Calculated properties

r2SCAN meta-GGA gives RbTl2TaSe4 [#121] a cell volume per atom of 33.1 A^3/atom.